formula  symmetry  system  method  remark  E_surf [J m⁻²]
(121) orthorhombic Pd5La3Si surface  Imma, #74  -  r2SCAN  -  1.10
tetragonal UB4 (uranium tetraboride)  P4/mbm, #127  (211) face  r2SCAN+rVV10  -  2.50
(10-1) monoclinic BiSn4In surface  C2/m, #12  -  RPBE  perhaps lowered by a distortion  0.15
(100) tetragonal Zn8ZrGe3Si4P16 surface  I-4, #82  -  r2SCAN  -  0.92
(12-32) rhombohedral IrBa4O6 surface  R-3c, #167  -  r2SCAN  -  0.82
(103) tetragonal GaCoMn surface  I4mm, #107  -  r2SCAN  -  1.76
(010) orthorhombic W2Si surface  Fddd, #70  -  PBEsol  -  2.84
ErNiGeSi2  Cmmm  (010) surface, no spin  r2SCAN  -  1.54
(10-11) Ni3Ti-type Pt3Hf surface  -  -  r2SCAN  -  2.31
(100) tetragonal ZnNi4La2Si3 surface  P-4m2, #115  non-spin-polarized  r2SCAN  -  1.44
(211) cubic Zr3YO surface  Pm-3m, #221  -  r2SCAN  -  1.39
Ti4MoCo  Cmmm  (010) surface  r2SCAN  -  1.74